{"formula": "monoclinic gallium oxide", "case": "iron atom occupying a gallium lattice site next to a carbon atom occupying an oxygen lattice site, charge +3, spin 2, on the Ga site with 6 O at a mean 2.00 Å and the O site with 3 Ga at a mean 1.87 Å, about Cs symmetry, nucleus: O with 1 C at 1.29 Å and 1 Ga at 1.96 Å, 2.71 Å from the atom with the most spin, mean of 2 alike", "xc": "HSE06", "isotropic ¹⁷O HFCC [MHz]": -2.81, "electron–nuclear dipolar coupling constant T for ¹⁷O (A∥ = A_iso + 2T) [MHz]": -1.29, "net unpaired spin inside the atomic Voronoi polyhedron [electrons]": 0.022, "s contribution to the site's PAW-sphere spin magnetisation [electrons]": 0.001, "p-orbital spin population in the atom's PAW sphere [electrons]": 0.017}
{"formula": "IrO2", "sg": "P42/mnm", "case": "rutile-type structure, in shear on (010) along [001], other stresses relaxed", "xc": "r2SCAN", "remark": "run without spin, though a magnetic state lies lower at the highest stress", "minimum acoustic wave modulus ρv_min² (38.5% shear strain) [GPa]": 30.8}
{"formula": "the aqueous oxidation of the Si-H bond of Si(SiH3)2(OH)-H (a cluster model of silicon) by ClO⁻", "case": "3 further explicit waters, etchant at 1 mol/L, multistep oxidation", "xc": "DLPNO-CCSD(T)/CBS//B3LYP-D4 plus ωB97M-V/SMD solvation", "remark": "this method missed its lab check; the change with temperature is unreliable; only the oxidant's O transfer was searched, and its Cl transfer may be much faster", "log₁₀(k_TST/s⁻¹) per bond (80 °C, [etchant] = 1 M)": 1.5}
{"formula": "amorphous oxide with a metal composition of In:Ga:Zn = 1:3:6", "case": "O atom (bonded to 1 Ga and 3 Zn; 3.20 Å from the defect) at an O vacancy holding one H (charge -1; as H on metal; the missing O was bonded to 1 Ga and 3 Zn; nearest metals Zn at 1.7 Å, Ga at 1.8 Å, Zn at 2.1 Å, Zn at 2.1 Å and Ga at 3.4 Å)", "xc": "r2SCAN", "remark": "not checked against measurements; a learned potential made the glass; it may ionize in a larger cell; metals trap two of the electrons, and in HSE06 such forms are almost never as stable as charge +1; without the cell's charged background, about 0.2 eV higher per unit of positive charge; with the core hole its sign may differ", "O 1s BE shift (initial state only) vs. mean O BE of the defect-free film [eV]": 0.56, "initial-state oxygen 1s core-electron binding energy minus that of the same atom without the defect [eV]": -0.12}
{"formula": "Ge-Ge bond breaking in GeH-Ge by HF2⁻ in water, corner site, ten-atom Ge cage with H termination, (111)-face cluster model", "case": "explicit solvation by 3 extra waters, 1 molar etchant, direct channel, not via an adduct", "xc": "r2SCAN-D4/SMD//B3LYP-D4", "remark": "this method missed its lab check", "Gibbs free energy of the reactant complex relative to the separated reactants at 25 °C [kJ/mol]": 23.4, "ΔG of the intermediate vs. separated reactants (bond broken, new group bound to the center, 25 °C) [kJ/mol]": 137.8, "G_rel of the 2nd TS (H transfer, 25 °C, reference: reactants at infinite separation) [kJ/mol]": 136.5, "free energy of the product complex with respect to the isolated reactants at 25 °C [kJ/mol]": 58.5}
{"formula": "Ir(111) (clean)", "case": "band of the C-C stretch of CH bonded to two C and Ru (the higher in wavenumber of 2 such; 2 modes per cell) at the reacting site after the step RuCp2 → Ru(C5H5)* + C5H5*, simulation cell of 1.0 nm²", "xc": "r2SCAN+rVV10", "remark": "not checked against measurements; the product may have lower forms", "per-cell infrared absorption intensity for light polarized normal to the surface [km/mol]": 0.3}
{"formula": "monoclinic P21/c HfO2 with 6.25% cation-site La doping and 1.56% of O sites vacant for charge compensation", "case": "ε_xx = ε_yy = +1% referred to the polar phase's (001) plane, this phase's own lowest-energy orientation, one SQS realization, Hf30La2O63", "xc": "LDA", "remark": "not checked against measurements", "computed electronic band gap (counting any defect levels) [eV]": 3.58}
{"formula": "initially bare Ag(111), after adsorbing 1.2 N per nm²", "case": "reaction N(g) → N(surface), 0.86 nm² cell", "xc": "rev-vdW-DF2//r2SCAN+rVV10", "remark": "r2SCAN+rVV10 missed its lab check", "average ΔE of reaction over the coverage range from zero to the present coverage [eV]": -2.28}